Q: What does DFT-PBEsol give for cubic CsRbMnF6 (F-43m)?
A: The energy of formation is -2.7 eV/atom.

Q: What does MACE-MPA-0 (machine-learned potential) give for tetragonal KLi2CuO2 (I4mm)?
A: The energy of formation is -1.4 eV/atom.

Q: What does PBE+U give for orthorhombic LiMnCO4 (Pnma)?
A: The energy of formation is -2.1 eV/atom.

Task: estimate the PBE+D3 result for anti-K2NiF4-type Ca4Sb2O (remark: doubtful: it includes the strain energy of another functional's geometry).
Answer: energy of formation -1.7 eV/atom

Task: estimate the DFT (LDA) result for Mo2SeTe3 (P-6m2) (P3m1 order with 15% unlike pairs) (remark: doubtful: it includes the strain energy of another functional's geometry).
Answer: energy of formation -0.4 eV/atom

Task: estimate the DFT (LDA) result for hexagonal NbTi2MoS8 (P-6m2) (remark: doubtful: it includes the strain energy of another functional's geometry).
Answer: energy of formation -1.2 eV/atom

Q: What does SevenNet-l3i5 (machine-learned potential) give for HfTa2Fe (P4/mmm)?
A: The energy of formation is -0.1 eV/atom.

Q: What does DFT-PBE give for KAu5 (P6/mmm)?
A: The energy of formation is -0.2 eV/atom.